{"formula": "V_O near the m-HfO2(001)/a-SiO2 interface", "case": "at a depth of 0.6 Å in amorphous SiO2 from interface 1, with 1 Hf and 1 Si nearest neighbors", "xc": "r2SCAN meta-GGA", "remark": "one site in one model; shallow levels aren't counted", "thermodynamically stable charge state at EF = E_VBM of monoclinic HfO2 [e]": 2, "q_stable (EF at CBM of m-HfO2) [e]": 0.00}
{"formula": "unmodified HfO2(-111) in the monoclinic phase", "case": "ordered monolayer of the carboxylic acid C19H38O2 (R-COOH → RCOO* + H*, R = octadecyl, H* on a surface anion)", "xc": "rev-vdW-DF2", "remark": "this kind of calculation missed its lab check", "preferred areal density based on per-molecule energy (2.29 versus 4.58) [molecules/nm²]": 2.29}
{"formula": "bare (110) face of tungsten", "case": "MoO2Cl2 adsorbed on a full inhibitor layer of 3-hexyne (bound by hexyne → C6H9* + ½ H2; 3.4 per nm²), 1.48 nm² surface unit cell, gas-phase pressure of 10 Pa", "xc": "transition-state theory on rev-vdW-DF2//r²SCAN+rVV10", "remark": "not checked against measurements; with estimated vibrations", "log10 θeq of the intact molecule at 400 °C, neglecting reactions": -9.5}
{"formula": "the reaction Ti(C2H5)I3* → Ti(C2H4)I3* + H* on Al-terminated γ-TiAl(110)", "xc": "RPBE//rev-vdW-DF2", "remark": "may include the slab's own magnetism; further bonds break past the saddle", "ETS − EIS, with the adsorbed reactant as initial state [eV]": 0.86}
{"formula": "IrH(CO)4 + Si2H6 → Ir(SiH3)(CO)4 + SiH4 silylation transition state in the gas phase", "case": "singlet PES", "xc": "ωB97X-D3(BJ)", "modulus of the imaginary frequency ω‡ [cm-1]": 777, "carbon–silicon interatomic distance (shorter additional reactant–reactant bond) [Å]": 2.89, "Mayer bond order of the shorter additional C-Si bond between the two reactants": 0.12, "C···Si separation in the longer of the additional bonds joining the reactants [Å]": 2.90, "C-Si Mayer bond index for the longer of the additional bonds between the reactant fragments": 0.12, "internuclear distance R(H–Si) of the additional bond between the two reactant fragments [Å]": 2.13}
{"formula": "oxygen vacancy with incorporated hydrogen near the interface between amorphous HfO2 and the amorphous In3GaZn2O8 beneath it", "case": "6.4 Å into the a-In3GaZn2O8 from interface 1", "xc": "r2SCAN meta-GGA", "remark": "one site in one model; a lower structure may be missing; the passivant doesn't stay bonded at the defect; a nearby site is lower; a lower state of another sort isn't counted; not checked against measurements", "energy released on binding a free H atom, with the Fermi level at the valence-band maximum of amorphous In3GaZn2O8 [eV]": 3.96, "binding energy of H relative to a free H atom (positive if bound), Fermi level at midgap of amorphous In3GaZn2O8 [eV]": 3.37, "H binding energy with EF at the conduction band edge of a-In3GaZn2O8 (free-atom reference, positive = bound) [eV]": 2.78}
{"formula": "Si", "case": "Nb_Si center, charge +1, atom: Si with 4 Si at 2.36 to 2.43 Å and 1 Nb at 3.12 Å, 3.1 Å from the defect", "xc": "HSE06 ΔSCF on r²SCAN geometries", "remark": "such values missed their lab check; one k-point can split like atoms by about 0.3 eV; the frozen core may make Si's shifts 10 to 20% too large", "Si 2p core-level binding energy shift from the defect-free crystal [eV]": 0.47}
{"formula": "Ti-for-Zr substitution at the (010)-plane 180° ferroelectric domain wall in o-phase (Pca2_1) ZrO2", "case": "tetragonal order retained and polar layers in registry across the DW, defect charge 0, site (0, 0, 0) of the nonpolar reference cell, 1 defect/54 Å² of DW", "xc": "r²SCAN on r²SCAN+rVV10 geometries", "remark": "not checked against measurements", "domain-wall binding energy of the defect (positive = bound) [eV]": 0.189, "magnitude of the energy change of the defect from one domain to the other [eV]": 0.002}
{"formula": "amorphous InGaZnO4 (cooled at 3 K/ps)", "case": "O atom (bonded to 2 In and 2 Zn; 2.92 Å from the defect) at interstitial H (charge -1; as a hydroxyl; nearest metals Zn at 2.3 Å, Ga at 2.3 Å, In at 2.5 Å, Ga at 2.8 Å and In at 2.8 Å)", "xc": "r2SCAN meta-GGA", "remark": "not checked against measurements; a learned potential made the glass; it may ionize in a larger cell; metals trap two of the electrons, and in HSE06 such forms are almost never as stable as charge +1; without the cell's charged background, about 0.2 eV higher per unit of positive charge; with the core hole its sign may differ", "initial-state contribution to the O 1s binding energy shift from the average over O atoms in the defect-free film [eV]": -0.10, "initial-state contribution to the O 1s binding energy shift, referenced to the same atom with no defect present [eV]": 0.10}
{"formula": "gas-phase reaction Hf(tBu)4 → Hf(tBu)3 + tBu", "xc": "ωB97M(2)//PBE0-D3(BJ)", "remark": "not checked against measurements; the functionals disagree widely", "bond strength as the dissociation enthalpy at T = 298 K [kJ/mol]": 303.6}
{"formula": "ionizing collision of an electron with a free WH2 molecule producing WH + H⁺ + 2e", "xc": "CCSD(T)//ωB97X-D3(BJ)", "remark": "not checked against measurements", "reaction threshold energy from thermochemistry at 0 K [eV]": 16.42}
{"formula": "near-interface V_O, amorphous HfO2 on 1L WSe2", "case": "3.2 Å into the amorphous HfO2 from interface 1, total charge +1, reaction: H in the O vacancy → the vacancy + H on a nearby anion", "xc": "r²SCAN+rVV10", "remark": "one path at one site in one model; an end point may not be fully relaxed; not checked against measurements", "forward activation energy [eV]": 1.99, "back-reaction barrier, Eb,rev [eV]": 0.08, "ΔE = E_final − E_initial [eV]": 1.91}